{"formula": "gas-phase reaction NH3 → NH2 + H", "xc": "optB88-vdW//PBE0-D3(BJ)", "remark": "not checked against measurements", "Δ_rH(298 K) [kJ/mol]": 443.2}
{"formula": "gas-phase oxidative addition Ru(PhEt) + SiH4 → RuH(PhEt)(SiH3)", "case": "PhEt: ethylbenzene", "xc": "ωB97M-V//ωB97X-D3(BJ) (ωB97X-V for some structures)", "remark": "this method missed its lab check on transition metals' reaction enthalpies", "Δ_rH(298 K) [kJ/mol]": -174.8, "molar Gibbs energy change on reaction at 100 °C and a pressure of 1 bar [kJ/mol]": -117.4, "molar Gibbs energy change on reaction at 200 °C and a pressure of 1 bar [kJ/mol]": -101.5, "molar Gibbs energy change on reaction at 300 °C and a pressure of 1 bar [kJ/mol]": -85.8, "molar Gibbs energy change on reaction at 400 °C and a pressure of 1 bar [kJ/mol]": -70.2}
{"formula": "gas-phase reaction H2 → 2 H", "xc": "ωB97M(2)//PBE0-D3(BJ)", "remark": "not checked against measurements", "Δ_rH(298 K) [kJ/mol]": 431.7}
{"formula": "gas-phase reaction AlEt2Cl + HF → AlEtFCl + C2H6", "xc": "ωB97M(2)//PBE0-D3(BJ)", "ΔH_rxn at 298 K [kJ/mol]": -189.2}
{"formula": "gas-phase reaction Al(CH3CH(CH2)CH3)2(iPr-amd) → Al(CH3CH(CH2)CH3)(iPr-amd)(CH3) + CH3CHCH2", "case": "iPr-amd: N,N'-diisopropylacetamidinate", "xc": "PBE0-D3(BJ)", "remark": "not checked against measurements", "Δ_rH(298 K) [kJ/mol]": 90.2, "molar reaction entropy at 298 K, 1 bar [J/(mol K)]": 199}
{"formula": "vapor-phase conversion of WO₂Cl₂ and AlH₃ into WH(O)₂Cl and AlH₂Cl by exchange of ligands", "xc": "ωB97M-V//ωB97X-D3(BJ)", "remark": "not checked against measurements", "Δ_rH(298 K) [kJ/mol]": -40.7, "molar Gibbs energy change on reaction at 100 °C and a pressure of 1 bar [kJ/mol]": -49.3, "molar Gibbs energy change on reaction at 200 °C and a pressure of 1 bar [kJ/mol]": -51.6, "molar Gibbs energy change on reaction at 300 °C and a pressure of 1 bar [kJ/mol]": -53.9, "molar Gibbs energy change on reaction at 400 °C and a pressure of 1 bar [kJ/mol]": -56.2}
{"formula": "the gas-phase oxidative addition Ni(CO)3 + H2 → NiH2(CO)3", "xc": "CCSD(T)//ωB97X-D3(BJ)", "remark": "the same calculation in ωB97M-V missed its lab check on transition metals' reaction enthalpies; a large T1 diagnostic; a species has a lower, rearranged form; the path may end in a higher isomer of the product", "Δ_rH(298 K) [kJ/mol]": 45.7}
{"formula": "vapor-phase conversion of WOCl₄ and AlH₃ into WH(O)Cl₃ and AlH₂Cl by exchange of ligands", "xc": "ωB97M-V//ωB97X-D3(BJ)", "remark": "not checked against measurements", "Δ_rH(298 K) [kJ/mol]": -92.7, "molar Gibbs energy change on reaction at 100 °C and a pressure of 1 bar [kJ/mol]": -104.8, "molar Gibbs energy change on reaction at 200 °C and a pressure of 1 bar [kJ/mol]": -108.0, "molar Gibbs energy change on reaction at 300 °C and a pressure of 1 bar [kJ/mol]": -111.3, "molar Gibbs energy change on reaction at 400 °C and a pressure of 1 bar [kJ/mol]": -114.5}
{"formula": "protonolysis reaction SiHCl₃(g) + H₂O₂(g) → SiCl₃OOH(g) + H₂(g)", "xc": "CCSD(T)//ωB97X-D3(BJ)", "Δ_rH(298 K) [kJ/mol]": -81.9}
{"formula": "gas-phase reaction Al(CH3CH(CH2)CH3)2(CH3O) → Al(CH3CH(CH2)CH3)(CH3O) + CH3CH(CH2)CH3", "xc": "r2SCAN+rVV10//PBE0-D3(BJ)", "remark": "not checked against measurements", "Δ_rH(298 K) [kJ/mol]": 297.9}
{"formula": "gas-phase reaction AlH2(EtCp) → AlH + EtCpH", "case": "EtCpH: 1-ethylcyclopentadiene", "xc": "PBE0-D3(BJ)", "remark": "not checked against measurements", "Δ_rH(298 K) [kJ/mol]": 214.0, "molar reaction entropy at 298 K, 1 bar [J/(mol K)]": 139}
{"formula": "the gas-phase protolysis TaF5 + CH3OH → Ta(CH3O)F4 + HF", "xc": "ωB97M-V//ωB97X-D3(BJ)", "remark": "this method missed its lab check on transition metals' reaction enthalpies", "Δ_rH(298 K) [kJ/mol]": 7.7, "molar Gibbs energy change on reaction at 100 °C and a pressure of 1 bar [kJ/mol]": 9.7, "molar Gibbs energy change on reaction at 200 °C and a pressure of 1 bar [kJ/mol]": 10.7, "molar Gibbs energy change on reaction at 300 °C and a pressure of 1 bar [kJ/mol]": 11.5, "molar Gibbs energy change on reaction at 400 °C and a pressure of 1 bar [kJ/mol]": 12.3}
{"formula": "the gas-phase reaction CH3 → CH2 + H", "xc": "PBE0-D3(BJ)", "Δ_rH(298 K) [kJ/mol]": 453.9, "molar reaction entropy at 298 K, 1 bar [J/(mol K)]": 115}
{"formula": "oxidative addition (OA) of gaseous CH₄ to gaseous Ir(acac)(CO) giving gaseous IrH(acac)(CH₃)(CO)", "case": "acac: acetylacetonate", "xc": "ωB97M-V//ωB97X-D3(BJ)", "remark": "this method missed its lab check on transition metals' reaction enthalpies", "Δ_rH(298 K) [kJ/mol]": -117.1, "molar Gibbs energy change on reaction at 100 °C and a pressure of 1 bar [kJ/mol]": -67.4, "molar Gibbs energy change on reaction at 200 °C and a pressure of 1 bar [kJ/mol]": -54.0, "molar Gibbs energy change on reaction at 300 °C and a pressure of 1 bar [kJ/mol]": -40.8, "molar Gibbs energy change on reaction at 400 °C and a pressure of 1 bar [kJ/mol]": -27.8}
{"formula": "gas-phase reaction Al(CH3CH(CH3)O)I2 → Al(CH3)I2 + CH3CHO", "xc": "rev-vdW-DF2//PBE0-D3(BJ)", "remark": "not checked against measurements", "Δ_rH(298 K) [kJ/mol]": 152.2}
{"formula": "gas-phase reaction Ti(OiPr)4 + H2 → TiH(OiPr)3 + iPrOH", "xc": "ωB97M-V//PBE0-D3(BJ)", "remark": "not checked against measurements", "ΔH_rxn at 298 K [kJ/mol]": 136.4, "ΔG (298 K, 1 bar) [kJ/mol]": 112, "ΔG (500 K, 1 bar) [kJ/mol]": 94, "ΔG (700 K, 1 bar) [kJ/mol]": 76}
{"formula": "the gas-phase reaction Sn(NEtMe)2 → Sn(NHMe)(NEtMe) + C2H4", "xc": "ωB97M(2)//PBE0-D3(BJ)", "remark": "not checked against measurements", "ΔH_rxn at 298 K [kJ/mol]": 74.2}
{"formula": "the gas-phase reaction As(OiPr)3 + NH3 → As(NH2)(OiPr)2 + iPrOH", "xc": "PBE0-D3(BJ)", "remark": "not checked against measurements", "ΔH_rxn at 298 K [kJ/mol]": 28.3, "ΔS of reaction at T = 298 K and p = 1 bar [J/(mol K)]": 37}
{"formula": "the gas-phase reaction vtms → Si(CH2)(CH3)2 + C2H4", "case": "vtms: vinyltrimethylsilane, SiC5H12", "xc": "RPBE//PBE0-D3(BJ)", "remark": "not checked against measurements", "Δ_rH(298 K) [kJ/mol]": 180.9}
{"formula": "gas-phase reaction RuCl3 + NH3 → RuCl2(NH2) + HCl", "xc": "ωB97M(2)//PBE0-D3(BJ)", "remark": "not checked against measurements; a ground state's spin is unsure", "ΔH_rxn at 298 K [kJ/mol]": 20.8}
{"formula": "gas-phase reaction Sc(N(CH3)2)3 → Sc(CH3NCH2)(N(CH3)2) + HN(CH3)2", "xc": "ωB97M-V//PBE0-D3(BJ)", "remark": "not checked against measurements", "Δ_rH(298 K) [kJ/mol]": 245.0}
{"formula": "gas-phase reaction AlCl2(O2CH) → AlHCl2 + CO2", "xc": "ωB97M-V//PBE0-D3(BJ)", "remark": "not checked against measurements", "ΔH_rxn at 298 K [kJ/mol]": 175.6, "ΔG (298 K, 1 bar) [kJ/mol]": 129, "ΔG (500 K, 1 bar) [kJ/mol]": 98, "ΔG (700 K, 1 bar) [kJ/mol]": 66}
{"formula": "gas-phase reaction InCl2(NHtBu) → InCl2(NH2) + Me2C=CH2", "xc": "CCSD(T)//PBE0-D3(BJ)", "remark": "not checked against measurements", "ΔH_rxn at 298 K [kJ/mol]": 67.9}
{"formula": "gas-phase reaction In(NMe2)3 + H2S → In(NMe2)2(SH) + HNMe2", "xc": "ωB97M(2)//PBE0-D3(BJ)", "remark": "not checked against measurements", "ΔH_rxn at 298 K [kJ/mol]": -88.0}